When a (100)-oriented surface of PtNi₆Zn₂ [C2/m, monoclinic] (7.6 Å thick film) is calculated with r²SCAN, the mean nearest-neighbour distance is 2.424 angstrom, the distance between the top and bottom atomic planes of the slab is 6.301 angstrom and the separation of the closest pair of atoms is 2.330 angstrom.
When a (110)-oriented surface of RhCo [I4₁/amd, tetragonal] (10.2 Å thick film) is calculated with GGA-PBEsol, the mean nearest-neighbour distance is 2.501 angstrom, the distance between the top and bottom atomic planes of the slab is 8.804 angstrom and the separation of the closest pair of atoms is 2.475 angstrom.
We ran GGA-PBEsol on a (0001) film of EuHg₃ (≈8 Å thick, Eu → Cd substitution at the outermost Eu sites) and found that its mean nearest-neighbour distance is 3.172 angstrom, its thickness between the outermost atoms is 5.228 angstrom and its first-neighbor distance from a substitutional site to the film's host atoms is 3.085 angstrom.
We ran GGA-PBEsol on a (100)-oriented surface of UOS [P4/nmm, tetragonal] (7.5 Å thick film) and found that its mean nearest-neighbour distance is 2.359 angstrom, its distance between the top and bottom atomic planes of the slab is 5.913 angstrom and its separation of the closest pair of atoms is 2.117 angstrom.
We ran r²SCAN on a (001)-oriented surface of HgPb₂Br₄ [C2/m, monoclinic] (7.2 Å thick film) and found that its mean nearest-neighbour distance is 3.015 angstrom, its distance between the top and bottom atomic planes of the slab is 5.366 angstrom and its separation of the closest pair of atoms is 2.954 angstrom.
We ran GGA-PBEsol on a (001)-oriented surface of Mg₂Y₆C [C2/m, monoclinic] (11.4 Å thick film) and found that its mean nearest-neighbour distance is 2.614 angstrom, its distance between the top and bottom atomic planes of the slab is 8.576 angstrom and its separation of the closest pair of atoms is 2.383 angstrom.
We ran r²SCAN on a (110)-oriented surface of Fe₂Co [I4/mmm, tetragonal] (4.0 Å thick film) and found that its mean nearest-neighbour distance is 2.360 angstrom, its distance between the top and bottom atomic planes of the slab is 1.949 angstrom and its separation of the closest pair of atoms is 2.360 angstrom.
When the (110) surface of Heusler ScPd2Al [Fm-3m] (6.7 Å film) is calculated with r²SCAN, the mean nearest-neighbour distance is 2.662 angstrom, the distance between the top and bottom atomic planes of the slab is 4.704 angstrom and the separation of the closest pair of atoms is 2.584 angstrom.
When a (112̄0)-oriented surface of NbAu₂Ag [R3m, rhombohedral] (8.7 Å thick film) is calculated with r²SCAN, the mean nearest-neighbour distance is 2.767 angstrom, the distance between the top and bottom atomic planes of the slab is 7.207 angstrom and the separation of the closest pair of atoms is 2.604 angstrom.
When a (100)-oriented surface of BaI₄ [P1̄, triclinic] (5.7 Å thick film) is calculated with r²SCAN, the mean nearest-neighbour distance is 3.084 angstrom, the distance between the top and bottom atomic planes of the slab is 4.649 angstrom and the separation of the closest pair of atoms is 2.869 angstrom.
When a (110)-oriented surface of Fe₅Co₃PdNi [P4mm, tetragonal] (3.8 Å thick film) is calculated with GGA-PBEsol, the mean nearest-neighbour distance is 2.367 angstrom, the distance between the top and bottom atomic planes of the slab is 2.087 angstrom and the separation of the closest pair of atoms is 2.301 angstrom.
When a (001)-oriented surface of perovskite YRuO₃ (5.1 Å thick film) is calculated with r²SCAN, the mean nearest-neighbour distance is 2.007 angstrom, the distance between the top and bottom atomic planes of the slab is 4.317 angstrom and the separation of the closest pair of atoms is 1.912 angstrom.